DFT results

According to DFT (r2SCAN), an O atom (bonded to 1 In, 1 Ga and 2 Zn; to 2 In and 1 Ga without the defect; 3.56 Å from the defect) at an O vacancy holding one H (charge -1; as H on metal; the missing O was bonded to 1 In and 3 Zn; nearest metals Zn at 1.7 Å, Zn at 1.9 Å, Zn at 2.6 Å, In at 3.1 Å and Ga at 3.3 Å) in non-crystalline InGaZnO4 (remark: not checked against measurements; a learned potential made the glass; metals trap two of the electrons, and in HSE06 such forms are almost never as stable as charge +1; without the cell's charged background, about 0.2 eV higher per unit of positive charge; with the core hole its sign may differ) has a ΔEB(O 1s, initial state) with respect to the pristine-film O average of -0.26 eV and a defect-induced initial-state shift in the O 1s binding energy of the same atom of 0.30 eV.